First-principles data

Q: What does transition-state theory on optB88-vdW//r2SCAN+rVV10 give for PCl3 adsorbed on dried amorphous SiO2, with strained, exposed Si and 1.4 free OH per nm² (1.45 nm² cell, gas at 10 Pa) (remark: not checked against measurements; one patch of a glass that a learned potential made; the slab has a lower form)?
A: The log10 of the equilibrium fractional coverage by the intact molecule at 250 °C, ignoring reactions is -5.5.

Q: What does transition-state theory on optB88-vdW//r2SCAN+rVV10 give for MoCl5 adsorbed on a full inhibitor layer of p-toluidine (bound by toluidine → C7H8N* + ½ H2; 2.0 per nm²) on bare W(110) (1.48 nm² cell, gas at 10 Pa) (remark: not checked against measurements; each molecule is taken to wait as the bound ion; the adsorbed precursor is ionized, so this holds only at about one per cell; with estimated vibrations)?
A: The log10 of the equilibrium fractional coverage by the intact molecule at 400 °C, ignoring reactions is 0.0.

Q: What does transition-state theory on rev-vdW-DF2//r2SCAN+rVV10 give for tetrakis(tert-butoxo)hafnium adsorbed on a full inhibitor layer of acetylacetone (enol) (bound by Hacac + NH2* → C5H7O2* + NH3; 3.4 per nm²), less one molecule per cell, on amorphous Si3N4 surface with 4.3 NH2 nm⁻² and 4.3 NH nm⁻² (1.16 nm² supercell, gas pressure 10 Pa) (remark: not checked against measurements; crowded by its periodic images; one patch of a glass that a learned potential made; the slab has a lower form; with estimated vibrations)?
A: The log10 of the equilibrium fractional coverage by the intact molecule at 250 °C, ignoring reactions is -8.4.

Q: What does transition-state theory on r2SCAN+rVV10 give for (cyclopentadienyl)trimethoxohafnium adsorbed on a full inhibitor layer of aniline (bound by aniline → C6H6N* + ½ H2; 1.9 per nm²), less one molecule per cell, on bare (0001) face of ruthenium (1.57 nm² supercell, gas pressure 10 Pa) (remark: not checked against measurements; with estimated vibrations)?
A: The log10 of the equilibrium fractional coverage by the intact molecule at 250 °C, ignoring reactions is -0.1.